Simulation summary

Calculations on a (100) slab of tetragonal double perovskite Cs2AgAuCl6 (10.8 Å slab) with GGA-PBEsol yield an ionization energy of 6.2 eV.

Calculations on SbAs3P12 [R3m] with PET-OMat-S (machine-learned potential) (remark: doubtful: it includes the strain energy of another functional's geometry) yield a formation enthalpy of 0.1 eV per atom.

Calculations on Cd4ZnS5 [R3m] with GGA-PBEsol yield a θD from the mean sound velocity of 235.5 K.

Calculations on a neutral Sc-on-Bi antisite in Sc10Ga3Bi3 [P-62m] (32-atom cell) with HSE yield a N(E) within ~0.4 eV of EF of 0.572 states/eV per atom.

With GGA-PBEsol, we obtain for a (100) slab of MgZn2S3 [Cmc21] (5.8 Å slab) an ionization energy of 6.6 eV.

With r2SCAN+D3(BJ)-ATM+SOC, we obtain for a (101) slab of Sr4Ag [I4/m] (11.2 Å slab) (remark: doubtful: it includes the strain energy of another functional's geometry) a surface energy of 0.6 J/m^2.

With BEEF-vdW, we obtain for the P_O defect (1-fold site) in ZnSeO3 [Pnma] (4.17% P-doped) a calculated widest band gap in the vicinity of the Fermi level of 1.575 eV and a calculated E_LUMO − E_HOMO of 0.831 eV.

Calculations on Na substituting for Co in hcp Co [P63/mmc] (1 in 36) with r²SCAN yield a N(E) within ~0.4 eV of EF of 0.865 states/eV per atom, a spin polarization near the Fermi level of -68.37 %, a net spin magnetic moment per cell of 60.12 μ_B and a largest local magnetic moment (spin contribution) of 1.868 μ_B.

With SOGGA, we obtain for Ir3Zn [P-6m2] a N(E) within ~0.4 eV of EF of 0.984 states/eV per atom.

Calculations on a (110) slab of VW2Ge3Si3 [I4mm] (6.8 Å slab) with HSE yield a N(E) within ~0.2 eV of EF of 0.567 states/eV per atom.

Calculations on Ta2SbO7F [Cmmm] with SevenNet-0+D3(BJ) (machine-learned potential) yield a G_VRH of 109.1 GPa, a modulus of elasticity (Hill average) of 280.2 GPa, an ω_max(Γ) of the simulation cell of 828.5 cm-1, a Poisson's ratio (Hill) of 0.284, a longitudinal sound speed in the polycrystalline material of 6.923 km s⁻¹ and a transverse wave speed cT in a polycrystalline solid of 3.801 km s⁻¹.

Calculations on the As_Se defect in stannite Cu2CdGeSe4 [I-42m] (1 of 16 replaced) with HSE yield a calculated widest band gap in the vicinity of the Fermi level of 0.607 eV and a calculated E_LUMO − E_HOMO of 0.000 eV. As measured, undoped Cu2CdGeSe4 (α, stannite type, I-42m) has a band gap of 1.2 eV.

Calculations on ZrNbFe2As2 [Pmn21] with r²SCAN yield a formation enthalpy of -0.5 eV per atom.

Calculations on the Zr_Zn defect in zincite (ZnO) (1 of 18 replaced) with GGA-PBEsol yield a spectral reflectance at 589 nm of 3.620 %, an optical constant n at 589 nm of 1.461, a 589 nm extinction coefficient of 0.085, an optical constant n at 193 nm of 2.036 and a 193 nm extinction coefficient of 0.823.

With AM05, we obtain for the K_Ca defect (6-fold site) in Ca4PdO6 [R-3c] (1 of 16 replaced) a calculated widest band gap in the vicinity of the Fermi level of 1.767 eV and a calculated E_LUMO − E_HOMO of 0.000 eV.

Calculations on an isolated sheet of MgGe2I6 [C2/m] (1 monolayer) with MS0 yield an ionization energy of 5.9 eV.